| Compound | Symmetry | Case | Method | Remark | Average bond length at the dopant site (11 nearest neighbors) [Å] |
|---|---|---|---|---|---|
| Al₃Pt₂ | P3̄m1 | Al-site vanadium (11-fold site), substitution level 1/27 | r2SCAN | doubtful | 2.808 |